## GaMg3 (Pmmn), tin-for-gallium substitution (Sn_Ga), 1 in 8
r2SCAN+D3(BJ)-ATM results
density of states within about 0.4 eV of the Fermi level: 0.379 states/eV per atom